Calculated properties

* short-circuited Mo(110)/wurtzite Zn₀.₆₇Mg₀.₃₃O(0001)/Mo(110) capacitor, 8 cation planes thick, ordered alloy with zigzag chains of the rarer cation, bcc Mo strained to fit the film, single domain, planes counted from the interface that the polarization points away from: r2SCAN+rVV10 (remark: not checked against measurements; the electrode is strained by up to 5.3%; an interface reacted) mean cation Bader charge in cation plane 1 1.15 e, mean cation Bader charge in cation plane 2 1.39 e, mean cation Bader charge in cation plane 3 1.40 e, mean cation Bader charge in cation plane 4 1.40 e, mean cation Bader charge in cation plane 5 1.40 e, mean cation Bader charge in cation plane 6 1.40 e
* Mo at the symmetric Σ9 (114)[11̄0] tilt GB in W (bcc), boundary loaded with 1.17 solute atoms per nm²: r2SCAN meta-GGA (remark: this method missed its lab check) segregation energy from its most stable site in bulk W (negative if bound) (most stable site) -0.20 eV
* a free-standing (112) film of 8 cation layers cut from tetragonal (P42/nmc) ZrO2, indexed on a 3.6 × 3.6 × 5.2 Å cell, with 1 × (O added as a peroxide) on each face per 37 Å² cell: one-shot HSE06 on r2SCAN+rVV10 orbitals and geometries (remark: not checked against measurements; the bare film is only metastable) energy change from the bare film (per O added as a peroxide, taking up O2, negative if favorable) -0.216 eV, change in ionisation energy from the bare film (from the bulk band edge, mean of both faces) 0.36 eV
* thermal ALD of Al3Ti on Al-terminated Al3Ti(110) from Ti(CH3)Cl3, then AlH3(N(CH3)3), doses: 10 Pa for 2 s then 100 Pa for 10 s, with 5 s purges: a mean-field microkinetic model on r2SCAN+rVV10//rev-vdW-DF2 (worse than guessing on published processes) (remark: this model missed its lab check; growth from the precursor alone may be false; the model has no sink for the precursor's carbon, so any that stays limits growth; saturation is unsure, as dense layers rebuild the surface; the cycles deposit an excess of the co-reactant's metal, off the film's composition, with solid AlN favoured; the co-reactant alone keeps depositing its own metal) net Al growth per cycle (400 °C) 1.1e+06 atoms/nm², net Ti growth per cycle (400 °C) 3.4 atoms/nm²
* gaseous Mn(OH)(hfac), name: (hexafluoroacetylacetonato)(hydroxo)manganese: B2GP-PLYP-D3(BJ)//ωB97X-D3(BJ) (remark: not checked against measurements; spin-contaminated; an electronic state is unsure) vertical ionization energy 10.31 eV
* Si-terminated NiSi₂(111) with one Ni atom 0.7 Å below the surface replaced by Pd: RPBE on rescaled rev-vdW-DF2 geometries (remark: the same calculation in rev-vdW-DF2 missed its lab check on pure metals) substitution energy (Pd taken from solid Pd, Ni returned to ferromagnetic solid Ni) 0.40 eV, segregation energy (from the like site 3.8 Å deep, negative if this site is favored) -0.21 eV
* GaP, complex of Mg at the Ga position and Mg at the Ga position, charge -1, spin 1/2, about C2v symmetry, nucleus: Ga with 4 P at 2.33 to 2.37 Å, 4.47 Å from the atom with the most spin, mean of 4 alike: r2SCAN on HSE06 geometries (remark: probably depends on the cell's size) net spin on the atom (in its Voronoi cell) -0.001 electrons
* borophosphosilicate glass with three B and two P to 14 Si (modelled as Si28B6P4O75), reaction Si-O + CH3OH → Si-OCH3 + H-O of one molecule with one Si-O bond, at one 1.63 Å bond picked for a low transition state, with the attacked Si bonded to 4 O, and the leaving O to 1 P and 1 Si at an angle of 151° to the bond, with the molecule beside it, before it reacts: r2SCAN+rVV10 (remark: the glass is a bond-switching model) distance from the attacked Si to the leaving O 1.64 Å, distance from the attacked Si to the molecule's O 4.10 Å, distance from the molecule's O to the transferred H 0.98 Å, distance from the leaving O to the transferred H 4.45 Å
* H-terminated Si(111) with 5.2 H per nm² replaced by Br, one impact of a neutral 25 eV Ar atom, straight down the normal, aimed 0.73 Å off the Br atom sitting 2.2 Å above the top and 0.72 Å off the Si atom at the top, slab at 0 K: PBEsol on r2SCAN geometries (remark: not checked against measurements; one trajectory, not a mean) lasting energy change (of the relaxed slab and whatever left it, at rest, over the untouched slab and the free projectile) 3.62 eV
* amorphous-phase Ta₃N₅, reaction Ta-N + HBr → Ta-Br + H-N of one molecule with one Ta-N bond, at one representative 2.12 Å Ta–N bond, attacked Ta coordinated by 6 N, leaving N by 4 Ta at 88°, 99° and 171° to that bond: r2SCAN+rVV10 (remark: a learned potential made the glass; other bonds change too) zero-point correction to the energy of the molecule beside the bond before it reacts (relative to the free gas and the empty glass) 0.10 eV, zero-point correction to the reaction energy (from the free gas and the empty glass) 0.18 eV
* amorphous multicomponent oxide with In, Ga and Zn cations in a mole ratio of 5:1:6, O atom (of a hydroxyl; neighbours In at 2.23 Å (which has 6 O), In at 2.30 Å (6 O), In at 2.48 Å (6 O); H at 0.974 Å; 0.97 Å from the defect) at interstitial H (charge +1; as a hydroxyl; nearest metals In at 2.6 Å, Zn at 2.7 Å, In at 2.8 Å, In at 2.8 Å and Ga at 2.9 Å): LAK on r2SCAN geometries (remark: such values missed their lab check; a learned potential made the glass) quadrupole coupling C_Q of ¹⁷O -5.98 MHz, field-gradient asymmetry η 0.32
* amorphous HfO₂ with 6.7 OH groups/nm², Cl atom (bonded to In, and to Hf of the surface) of intact adsorbed InCl3, 0.84 nm⁻² coverage: HSE06 ΔSCF on r2SCAN+rVV10 geometries (remark: not checked against measurements; one small patch, and a learned potential made the glass) core-level Cl 2p3/2 binding-energy shift (relative to Cl bonded to In in gaseous InCl3) -2.63 eV